Calculated properties

- gaseous Co(SiH3)(CO)⁺, doublet, rearranged, cation of: carbonyl(silyl)cobalt: ωB97X-D3(BJ) Co–Si separation 2.165 Å, Co–C separation 1.871 Å